DFT results

r²SCAN+rVV10 predicts that the etch reaction ZnCl2(s) + 2 THF(g) → ZnCl2(THF)2(g) of solid ZnCl$_{2}$ (Pna21) has a ΔE$_{overall}$ per atom removed of -0.11 eV.